{"formula": "orthorhombic AuTh5SiAs3", "sg": "Imm2, orthorhombic", "xc": "r2SCAN+rVV10", "mass density [g/cm3]": 9.80, "decomposition energy ΔEd (compound minus competing phases) [meV per atom]": 28, "cohesive energy of the solid [eV atom⁻¹]": 6.18, "N(EF) [per eV per atom]": 0.56}
{"formula": "MnZn2As2", "sg": "Ima2", "xc": "r²SCAN", "volume [A^3/atom]": 20.0}